clean (0001) surface of ruthenium, Si atom (in SiH; bonded to H, and to 3 Ru of the surface) of reacted SiH2 (split into SiH (on Ru) and H (on Ru)), at a coverage of 0.99/nm²
functional: RPBE ΔSCF on r²SCAN+rVV10 geometries
remark: not checked against measurements; other products may be lower
silicon 2p3/2 core-electron binding energy shift (ΔCEBE) from Si bonded to 2 H in gaseous SiH2, after addition of the work function of the surface without adsorbate: -4.59 eV

CH3NH2(ads) → CH3(ads) + NH2(ads) on C49-TiSi2(021) (Si termination, a < c < b)
functional: rev-vdW-DF2
breaking C-N bond distance at the TS: 2.27 Å
magnitude of the imaginary vibrational wavenumber at the saddle point, slab kept rigid: 511 cm⁻¹
Q_ads^TS (Bader, net): -0.51 e
change in forward activation energy on including zero-point energy: -0.20 eV

Rh2Si (rhodium silicide) in Pnma, interstitial chlorine atom (Cl_{i})
functional: RPBE
remark: not checked against measurements; a host atom left its site as it relaxed
E_f − E_f,min for Cl sites, Rh-rich limit bounded by zero native defect formation energy: 3.65 eV
E_f − E_f,min for Cl sites, Si-rich limit bounded by zero native defect formation energy: 2.98 eV
relative formation energy of Cl (most stable site = 0) at chemical potentials midway between the two limits: 2.34 eV

3-cation-layer free-standing (0001) slab of hexagonal wurtzite GaN (P63mc), cell: 2×2, cell area: 35 Å², adsorbates per cell: 3 × (F⁻ on positive face + H⁺ on negative face)
functional: one-shot HSE06 on r²SCAN+rVV10 orbitals and geometries
remark: this method missed its lab check; sensitive to the arrangement of H; the k-mesh can miss a band edge
bulk-referenced ionization potential of the positively polarized surface: 8.03 eV
ionisation energy from the bulk band edge (polarisation's negative face): 4.91 eV